Computed values

Task: estimate the HSE06+D3 result for PF3 [Ama2, No. 40] (P = 2 GPa).
Answer: effective mass of electrons 2.03 m₀

Q: What does TASK give for C2N2O6S2 [C2/c, No. 15] (P = 6 GPa)?
A: The effective mass of electrons is 3.22 m₀.

Task: estimate the DFT-LDA result for AlN [F-43m] (at 9 GPa).
Answer: effective mass of electrons 0.36 m₀

Q: What does r2SCAN+D3(BJ) give for LaH2Br [R-3m, No. 166]?
A: The effective mass of electrons is 2.41 m₀.

Q: What does TASK give for BaCu2SiTe4 [I222, No. 23]?
A: The effective mass of electrons is 0.33 m₀.

Task: estimate the r²SCAN result for Cs4ZnCdSb2H2 [Pm] (-0.5% uniaxial strain along [001]).
Answer: effective mass of electrons 0.40 m₀

Task: estimate the r²SCAN result for chalcopyrite CdSnP2 [I-42d, No. 122] (sheared by +5.4% between the [110] and [001] axes).
Answer: effective mass of electrons 0.07 m₀
In the lab, unstrained CdSnP2 (chalcopyrite, I-42d) shows an electron mass of 0.036 m_e (300 K).

Task: estimate the r²SCAN result for MgHgZnTe3 (magnesium mercury zinc telluride) [Imm2, No. 44] (sheared by +5.4% between the [010] and [001] axes).
Answer: effective mass of electrons 0.10 m₀

Task: estimate the HSE result for Al3PO7 [R3m, No. 160].
Answer: effective mass of electrons 0.43 m₀

Task: estimate the HSEsol result for CsRbPtCl4Br2 [I-4m2, No. 119].
Answer: effective mass of electrons 0.62 m₀

Task: estimate the HSE result for NaAgO2 [Pmmm].
Answer: effective mass of electrons 0.59 m₀

Q: What does r2SCAN+D3(BJ) give for C14H4Br10 [P-1, No. 2]?
A: The effective mass of electrons is 0.67 m₀.

Q: What does GGA-PBEsol give for Li2CdTe2 (lithium cadmium telluride) [P21/m, No. 11]?
A: The effective mass of electrons is 0.34 m₀.

Task: estimate the r²SCAN result for orthorhombic Bi2Se3 [Pnma, No. 62] (ε_[010] = -0.75%, uniaxial).
Answer: effective mass of electrons 0.29 m₀
Measurements on unstrained Bi2Se3 (trigonal, R-3m) find an electron mass of 0.15 m_e (density-of-states).

Q: What does r2SCAN+D4 give for As4Te3S3 [Cm, No. 8] (-1.2% isotropic strain within the (001) plane) (remark: doubtful)?
A: The effective mass of electrons is 0.27 m₀.

Q: What does r²SCAN give for NaLaSn2O6 [P4/mmm]?
A: The effective mass of electrons is 0.25 m₀.

Q: What does DFT-LDA give for SiSe2 [P-3m1] (+1.5% biaxial strain in the (0001) plane)?
A: The effective mass of electrons is 0.27 m₀.

Q: What does GLLB-SC give for NaLiZnTe2 (sodium lithium zinc telluride) [P3m1, No. 156] (+1.5% isotropic strain within the (0001) plane)?
A: The effective mass of electrons is 0.14 m₀.

Q: What does MVS give for PbAgAsS4 [I-4, No. 82]?
A: The effective mass of electrons is 1.92 m₀.

Task: estimate the r²SCAN result for NaBaHgBi [F-43m] (+1.5% biaxial strain in the (111) plane, other dimensions held) (remark: doubtful).
Answer: effective mass of electrons 0.20 m₀

Q: What does mBJ give for ZrGeO4 [I41/a, No. 88] (sheared by +2.25% between the [100] and [001] axes) (remark: doubtful)?
A: The effective mass of electrons is 1.65 m₀.

Task: estimate the GLLB-SC result for R-Nb2O5.
Answer: effective mass of electrons 0.77 m₀
As measured, Nb2O5 (phase not stated) has an electron mass of 3 m_e (density-of-states).

Q: What does r²SCAN give for SnSiGeO6 [P1, No. 1] (+1.6% isotropic strain within the (010) plane)?
A: The effective mass of electrons is 0.48 m₀.

Q: What does r²SCAN give for NaPuCO5 [P63/mmc, No. 194] (+2.4% isotropic strain within the (11-20) plane) (remark: doubtful)?
A: The effective mass of electrons is 5.15 m₀.